First-principles data

InAlP2 (P-4m2) with Ge replacing 3.12% of the P atoms, i.e. 6.8×10²⁰ Ge atoms per cm³, atomically ordered alloy, neutral dopants on a regular lattice, r2SCAN cell of the dopant-free crystal, SOC off; TASK on r2SCAN geometries (remark: not checked against measurements; the valence band edge is ill-defined); computed Ge p in-gap level position (minority spin, mean) relative to the valence band maximum: 0.56 eV; computed onset of the minority-spin Ge p-derived gap state above the VBM: 0.51 eV; computed E_top of the minority-spin Ge p gap level − E_VBM: 0.72 eV; occupation of the in-gap Ge p level in the minority-spin channel: 0.0 %; fraction on the germanium atom of the minority-spin Ge p level in the gap: 28 %